Simulation summary

Task: estimate the DD-PBE0 on HSE06 geometries result for a defect pair of antisite silicon on the nitrogen sublattice and the nitrogen vacancy in beta-trisilicon tetranitride (charge -3, spin 1/2, on the N site with 3 Si at a mean 1.74 Å and the N site with 3 Si at a mean 1.74 Å, about C1 symmetry, nucleus: Si with 3 Si at 2.18 to 2.20 Å, part of the defect, 3.39 Å from the atom with the most spin) (remark: the isotropic part lacks core polarization).
Answer: ²⁹Si isotropic hyperfine coupling constant 21.5 MHz and ²⁹Si anisotropic hyperfine parameter b (with A∥ = a + 2b) 2.60 MHz